{"formula": "alpha-Al2O3", "sg": "R-3c", "case": "Na on Al's site, in its lowest form at each charge", "xc": "HSE06", "remark": "the supercell may bias an open shell's anisotropy; not checked against measurements", "CTL (0/-1) referenced to the valence band edge, cell volume changed hydrostatically by -1.5% [eV]": 1.173, "CTL (0/-1) referenced to the valence band edge, cell volume changed hydrostatically by +1.5% [eV]": 1.184, "defect level E(0/-1) − E_v, (001) biaxial strain of -2% [eV]": 1.172, "defect level E(0/-1) − E_v, (001) biaxial strain of +2% [eV]": 0.984, "ε(0/-1) − E_VBM for the lowest-energy orientation under [100] uniaxial stress at -1% strain [eV]": 1.184, "ε(0/-1) − E_VBM for the lowest-energy orientation under [100] uniaxial stress at +1% strain [eV]": 1.131}
{"formula": "HfSiO4", "sg": "I41/amd", "case": "B on Si's site next to a vacancy of O, in its lowest form at each charge", "xc": "HSE06", "remark": "the supercell may bias an open shell's anisotropy; not checked against measurements", "CTL (+1/0) referenced to the valence band edge, cell volume changed hydrostatically by -1.5% [eV]": 4.887, "CTL (+1/0) referenced to the valence band edge, cell volume changed hydrostatically by +1.5% [eV]": 4.905, "defect level E(+1/0) − E_v, (001) biaxial strain of -2% [eV]": 4.840, "ε(+1/0) − E_VBM for the lowest-energy orientation under [100] uniaxial stress at -1% strain [eV]": 4.924, "ε(+1/0) − E_VBM for the lowest-energy orientation under [100] uniaxial stress at +1% strain [eV]": 4.953}
{"formula": "silicon (Si)", "case": "Ir interstitial defect (Ir_i), in its lowest form at each charge", "xc": "HSE06", "remark": "the spin is unsure", "CTL (+1/0) referenced to the valence band edge, cell volume changed hydrostatically by -1.5% [eV]": 0.288, "CTL (+1/0) referenced to the valence band edge, cell volume changed hydrostatically by +1.5% [eV]": 0.323, "charge transition level ε(+1/0) relative to the VBM at -2% biaxial strain in the (001) plane, most favorable defect orientation [eV]": 0.239, "charge transition level ε(+1/0) relative to the VBM at +2% biaxial strain in the (001) plane, most favorable defect orientation [eV]": 0.196, "ε(+1/0) − E_VBM for the lowest-energy orientation under [110] uniaxial stress at -1% strain [eV]": 0.260, "ε(+1/0) − E_VBM for the lowest-energy orientation under [110] uniaxial stress at +1% strain [eV]": 0.295}
{"formula": "beta-silicon nitride", "case": "B replacing Si (B_Si), in its lowest form at each charge", "xc": "HSE06", "remark": "the supercell may bias an open shell's anisotropy; not checked against measurements", "CTL (0/-1) referenced to the valence band edge, cell volume changed hydrostatically by -1.5% [eV]": 0.784, "CTL (0/-1) referenced to the valence band edge, cell volume changed hydrostatically by +1.5% [eV]": 0.814, "defect level E(0/-1) − E_v, (001) biaxial strain of -2% [eV]": 0.641, "ε(0/-1) − E_VBM for the lowest-energy orientation under [100] uniaxial stress at -1% strain [eV]": 0.773, "ε(0/-1) − E_VBM for the lowest-energy orientation under [100] uniaxial stress at +1% strain [eV]": 0.830}
{"formula": "cubic yttrium oxide", "case": "O-O pair (O_i–O_i), in its lowest form at each charge", "xc": "HSE06", "remark": "the supercell may bias an open shell's anisotropy; not checked against measurements", "CTL (+1/0) referenced to the valence band edge, cell volume changed hydrostatically by -1.5% [eV]": 0.847, "CTL (+1/0) referenced to the valence band edge, cell volume changed hydrostatically by +1.5% [eV]": 0.921, "charge transition level ε(+1/0) relative to the VBM at -2% biaxial strain in the (001) plane, most favorable defect orientation [eV]": 0.852, "charge transition level ε(+1/0) relative to the VBM at +2% biaxial strain in the (001) plane, most favorable defect orientation [eV]": 0.914, "ε(+1/0) − E_VBM for the lowest-energy orientation under [110] uniaxial stress at -1% strain [eV]": 0.869, "ε(+1/0) − E_VBM for the lowest-energy orientation under [110] uniaxial stress at +1% strain [eV]": 0.892}
{"formula": "bixbyite In2O3", "sg": "Ia-3", "case": "Br on O's site, in its lowest form at each charge", "xc": "HSE06", "remark": "the supercell may bias an open shell's anisotropy; not checked against measurements", "CTL (+3/+2) referenced to the valence band edge, cell volume changed hydrostatically by -1.5% [eV]": 0.272, "CTL (+3/+2) referenced to the valence band edge, cell volume changed hydrostatically by +1.5% [eV]": 0.363, "charge transition level ε(+3/+2) relative to the VBM at -2% biaxial strain in the (001) plane, most favorable defect orientation [eV]": 0.204, "charge transition level ε(+3/+2) relative to the VBM at +2% biaxial strain in the (001) plane, most favorable defect orientation [eV]": 0.364, "ε(+3/+2) − E_VBM for the lowest-energy orientation under [110] uniaxial stress at -1% strain [eV]": 0.317, "ε(+3/+2) − E_VBM for the lowest-energy orientation under [110] uniaxial stress at +1% strain [eV]": 0.293}
{"formula": "InGaZnO4", "sg": "P2/m", "case": "Zn on Ga's site next to Zn on Ga's site, with its cations ordered, in its lowest form at each charge", "xc": "HSE06", "remark": "the supercell may bias an open shell's anisotropy; its two charges lie on unlike sites or axes; not checked against measurements", "CTL (0/-1) referenced to the valence band edge, cell volume changed hydrostatically by -1.5% [eV]": 0.728, "CTL (0/-1) referenced to the valence band edge, cell volume changed hydrostatically by +1.5% [eV]": 0.788, "defect level E(0/-1) − E_v, (001) biaxial strain of -2% [eV]": 0.889, "defect level E(0/-1) − E_v, (001) biaxial strain of +2% [eV]": 0.632, "ε(0/-1) − E_VBM under [100] uniaxial stress at -1% strain [eV]": 0.753, "ε(0/-1) − E_VBM under [100] uniaxial stress at +1% strain [eV]": 0.763}
{"formula": "Si2N2O", "sg": "Cmc21", "case": "vacancy of O next to a vacancy of O, in its lowest form at each charge", "xc": "HSE06", "remark": "the supercell may bias an open shell's anisotropy; not checked against measurements", "CTL (0/-1) referenced to the valence band edge, cell volume changed hydrostatically by -1.5% [eV]": 5.246, "CTL (0/-1) referenced to the valence band edge, cell volume changed hydrostatically by +1.5% [eV]": 5.157, "defect level E(0/-1) − E_v, (001) biaxial strain of -2% [eV]": 5.344, "defect level E(0/-1) − E_v, (001) biaxial strain of +2% [eV]": 5.191, "ε(0/-1) − E_VBM under [100] uniaxial stress at -1% strain [eV]": 5.221, "ε(0/-1) − E_VBM under [100] uniaxial stress at +1% strain [eV]": 5.173}
{"formula": "wurtzite AlN", "sg": "P63mc", "case": "Li on Al's site next to Ti on Al's site, in its lowest form at each charge", "xc": "HSE06", "remark": "not checked against measurements", "CTL (-1/-2) referenced to the valence band edge, cell volume changed hydrostatically by -1.5% [eV]": 4.607, "CTL (-1/-2) referenced to the valence band edge, cell volume changed hydrostatically by +1.5% [eV]": 4.494, "defect level E(-1/-2) − E_v, (001) biaxial strain of -2% [eV]": 4.919, "defect level E(-1/-2) − E_v, (001) biaxial strain of +2% [eV]": 4.171, "ε(-1/-2) − E_VBM for the lowest-energy orientation under [100] uniaxial stress at -1% strain [eV]": 4.625, "ε(-1/-2) − E_VBM for the lowest-energy orientation under [100] uniaxial stress at +1% strain [eV]": 4.490}
{"formula": "m-hafnium oxide", "case": "Ir replacing Hf (Ir_Hf), in its lowest form at each charge", "xc": "HSE06", "remark": "the spin is unsure; the supercell may bias an open shell's anisotropy; not checked against measurements", "CTL (+1/0) referenced to the valence band edge, cell volume changed hydrostatically by -1.5% [eV]": 1.724, "CTL (+1/0) referenced to the valence band edge, cell volume changed hydrostatically by +1.5% [eV]": 1.575, "defect level E(+1/0) − E_v, (001) biaxial strain of -2% [eV]": 1.682, "defect level E(+1/0) − E_v, (001) biaxial strain of +2% [eV]": 1.651, "ε(+1/0) − E_VBM under [100] uniaxial stress at -1% strain [eV]": 1.688, "ε(+1/0) − E_VBM under [100] uniaxial stress at +1% strain [eV]": 1.600}
{"formula": "zinc-blende Si0.5Ge0.5", "case": "H-O pair (H_i–O_i), an ordered alloy, in its lowest form at each charge", "xc": "HSE06", "remark": "not checked against measurements", "CTL (+1/-1) referenced to the valence band edge, cell volume changed hydrostatically by -1.5% [eV]": 0.651, "CTL (+1/-1) referenced to the valence band edge, cell volume changed hydrostatically by +1.5% [eV]": 0.691, "charge transition level ε(+1/-1) relative to the VBM at -2% biaxial strain in the (001) plane, most favorable defect orientation [eV]": 0.539, "charge transition level ε(+1/-1) relative to the VBM at +2% biaxial strain in the (001) plane, most favorable defect orientation [eV]": 0.535, "ε(+1/-1) − E_VBM for the lowest-energy orientation under [110] uniaxial stress at -1% strain [eV]": 0.594, "ε(+1/-1) − E_VBM for the lowest-energy orientation under [110] uniaxial stress at +1% strain [eV]": 0.640}
{"formula": "c-boron nitride", "case": "Fe replacing B (Fe_B), in its lowest form at each charge", "xc": "HSE06", "remark": "a doubtful electronic state; not checked against measurements", "CTL (0/-1) referenced to the valence band edge, cell volume changed hydrostatically by -1.5% [eV]": 3.244, "CTL (0/-1) referenced to the valence band edge, cell volume changed hydrostatically by +1.5% [eV]": 3.203, "defect level E(0/-1) − E_v, (001) biaxial strain of -2% [eV]": 3.109, "defect level E(0/-1) − E_v, (001) biaxial strain of +2% [eV]": 2.969, "ε(0/-1) − E_VBM under [110] uniaxial stress at -1% strain [eV]": 3.170, "ε(0/-1) − E_VBM under [110] uniaxial stress at +1% strain [eV]": 3.177}
{"formula": "zinc-blende ZnS", "sg": "F-43m", "case": "N on S's site, in its lowest form at each charge", "xc": "HSE06", "remark": "not checked against measurements", "CTL (0/-1) referenced to the valence band edge, cell volume changed hydrostatically by -1.5% [eV]": 0.281, "CTL (0/-1) referenced to the valence band edge, cell volume changed hydrostatically by +1.5% [eV]": 0.449, "charge transition level ε(0/-1) relative to the VBM at -2% biaxial strain in the (001) plane, most favorable defect orientation [eV]": 0.225, "charge transition level ε(0/-1) relative to the VBM at +2% biaxial strain in the (001) plane, most favorable defect orientation [eV]": 0.371, "ε(0/-1) − E_VBM for the lowest-energy orientation under [110] uniaxial stress at -1% strain [eV]": 0.308, "ε(0/-1) − E_VBM for the lowest-energy orientation under [110] uniaxial stress at +1% strain [eV]": 0.375}
{"formula": "diamond (carbon)", "case": "substitutional Li dopant (Li_C), in its lowest form at each charge", "xc": "HSE06", "remark": "the spin is unsure", "CTL (0/-1) referenced to the valence band edge, cell volume changed hydrostatically by -1.5% [eV]": 2.348, "CTL (0/-1) referenced to the valence band edge, cell volume changed hydrostatically by +1.5% [eV]": 2.366, "charge transition level ε(0/-1) relative to the VBM at -2% biaxial strain in the (001) plane, most favorable defect orientation [eV]": 2.053, "charge transition level ε(0/-1) relative to the VBM at +2% biaxial strain in the (001) plane, most favorable defect orientation [eV]": 2.055, "ε(0/-1) − E_VBM for the lowest-energy orientation under [110] uniaxial stress at -1% strain [eV]": 2.281, "ε(0/-1) − E_VBM for the lowest-energy orientation under [110] uniaxial stress at +1% strain [eV]": 2.244}
{"formula": "gallium arsenide (GaAs)", "case": "N-vacancy pair (N_As–Va_As), in its lowest form at each charge", "xc": "HSE06", "CTL (+3/+1) referenced to the valence band edge, cell volume changed hydrostatically by -1.5% [eV]": 0.011, "CTL (+3/+1) referenced to the valence band edge, cell volume changed hydrostatically by +1.5% [eV]": 0.224, "charge transition level ε(+3/+1) relative to the VBM at +2% biaxial strain in the (001) plane, most favorable defect orientation [eV]": 0.117, "ε(+3/+1) − E_VBM for the lowest-energy orientation under [110] uniaxial stress at +1% strain [eV]": 0.120}
{"formula": "monoclinic zirconia", "case": "H-H pair (H_i–H_i), in its lowest form at each charge", "xc": "HSE06", "remark": "the pair may not be bound; not checked against measurements", "CTL (+2/0) referenced to the valence band edge, cell volume changed hydrostatically by -1.5% [eV]": 3.559, "CTL (+2/0) referenced to the valence band edge, cell volume changed hydrostatically by +1.5% [eV]": 3.540, "defect level E(+2/0) − E_v, (001) biaxial strain of -2% [eV]": 3.586, "ε(+2/0) − E_VBM under [100] uniaxial stress at -1% strain [eV]": 3.559, "ε(+2/0) − E_VBM under [100] uniaxial stress at +1% strain [eV]": 3.514}